DFT results

Cd4Mg2S3Se3 in P3m1 / DFT (PBEsol) / average electron effective mass 0.13 m0
Ni4GeSi in P-6m2, fixed Pt4GeSi cell / DFT (r2SCAN) / average DOS within approximately ±0.2 eV of the Fermi level 0.712 states/eV per atom
Mo3WSe2Te6 in Cm, uniaxial strain ε = -0.5% along [010] / rev-vdW-DF2 / a-axis lattice constant 28.44 Å / unit-cell parameter b 3.460 Å / lattice parameter c 6.021 Å / crystallographic density Dx 7.977 g/cc / mean nearest-neighbour distance 2.639 Å / minimum distance from W to its nearest neighbors 2.544 Å
ZnSn2O3 in P4/nmm, under 2 GPa / DFT (LDA) / V/N 15.9 Å³ per atom